Calculated properties

Cd₃S₂Se (space group Immm), neutral Hᵢ, 30-atom supercell, elemental reference states
functional: r²SCAN+D3(BJ)
remark: doubtful: it includes the strain energy of another functional's geometry
defect formation energy: 0.88 eV

BaIrO₄ (space group C2/c)
functional: r²SCAN
volume: 16.4 Å3/atom

Tl₃SeF (space group P2₁/m), (010) slab, thickness t = 8.5 Å
functional: r²SCAN
surface energy σ: 0.16 J/m^2

MnAlB (space group C2/m), (010) slab, thickness t = 8.7 Å
functional: r²SCAN+rVV10
computed Eg: 0.00 eV